Calculated properties

HSE06 ΔSCF on r²SCAN geometries predicts that an In atom (with a share of the trapped electrons; neighbours O at 2.17, 2.22 and 2.23 Å; nearest metal Zn at 2.58 Å; 1.42 Å from the defect) at an O vacancy holding one H (charge -1; as H on metal; the missing O was bonded to 1 In and 3 Zn; nearest metals In at 1.4 Å, Zn at 2.2 Å, Zn at 2.4 Å, Zn at 3.0 Å and In at 3.2 Å) in amorphous InGaZnO<sub>4</sub> (remark: not checked against measurements; a learned potential made the glass; metals trap two of the electrons, and in HSE06 such forms are almost never as stable as charge +1; includes a lasting rearrangement of the glass; without the cell's charged background, about 0.2 eV higher per unit of positive charge) has an E<sub>B</sub>(In 3d) − ⟨E<sub>B</sub>(In 3d, defect-free film)⟩ of -0.35 eV.